Computed values

* Sr2MgGa [No. 225]: r2SCAN meta-GGA N_4d(E_F) of Sr in states/(eV·Sr atom) 0.64, N_4s(E_F) of Ga in states/(eV·Ga atom) 0.029, N_4p(E_F) of Ga in states/(eV·Ga atom) 1.11